Calculated properties

[MS2] low cristobalite (silicon dioxide), under biaxial strain of +1% in the (100) plane: calculated VBM–CBM gap = 5.9 eV [lab value: unstrained SiO2 (quartz, P3121): band gap = 9.0 eV (approximate)]
[LDA] CdZnTe2 in P3m1, -3% biaxial strain in the (0001) plane: energy difference ΔE with respect to the unstrained lattice = 16.21 meV per atom, mean in-plane normal stress in the tension-positive convention = -2.950 GPa
[PBEsol] SrSc₂ZrO₆ in I4̄2m: atomic volume = 12 A^3/atom
[SCAN] Hf2NbTi3C6 in C2/m: DOS near E_F (about ±0.4 eV) = 0.188 states/eV per atom
[rev-vdW-DF2] Bi₂CoAlO₆ in Pmm2 (remark: not the ground state): a-axis lattice constant = 3.682 Å, lattice parameter b = 7.381 Å, c = 4.687 Å, crystallographic density D_x = 7.821 g cm⁻³, mean distance to the closest neighbouring atom = 1.931 Å, minimum first-shell coordination distance d_min of Bi = 2.288 Å
[rev-vdW-DF2] K₄PCl in R3̄m (remark: doubtful): DOS near E_F (about ±0.2 eV) = 0.138 states/eV per atom
[LAK] Pb in Im-3m: DOS near E_F (about ±0.2 eV) = 0.642 states/eV per atom, Fermi velocity averaged over the Fermi surface = 11.94 10⁵ m/s
[LDA] GaAlBN₃ in P3m1, under 4.5 GPa pressure: calculated VBM–CBM gap = 3.4 eV